With PBEsol + transition-state theory with r2SCAN vibrations, we obtain for Al3Ni (Pnma) (stoichiometric crystal) (remark: the same calculation in r2SCAN missed its lab check on diffusion in compounds; leaves out a mechanism that could be faster; a lower path may exist) a local Arrhenius slope −kB ∂ln D/∂(1/T) at 300 °C for net-transport, non-tracer D of Ni along c of 2.50 eV, a lg D of Ni parallel to c at 100 °C, mass-transport diffusivity rather than tracer diffusivity, D in cm² s⁻¹ of -34.6, a lg D of Ni parallel to c at 300 °C, mass-transport diffusivity rather than tracer diffusivity, D in cm² s⁻¹ of -22.8 and a lg D of Ni parallel to c at 400 °C, mass-transport diffusivity rather than tracer diffusivity, D in cm² s⁻¹ of -19.5. Calculations on NiSi (Pnma) (0.2 at.% excess Ni) with RPBE + transition-state theory with r2SCAN vibrations (remark: the same calculation in r2SCAN missed its lab check on diffusion in compounds; a lower path may exist) yield an Ea of the net-transport (non-tracer) diffusivity of Ni along a at 300 °C of 2.15 eV, a log10 of the mass-transport (non-tracer) diffusion coefficient of Ni along the a axis in cm²/s at 100 °C of -31.3, a log10 of the mass-transport (non-tracer) diffusion coefficient of Ni along the a axis in cm²/s at 300 °C of -21.6 and a log10 of the mass-transport (non-tracer) diffusion coefficient of Ni along the a axis in cm²/s at 400 °C of -18.7.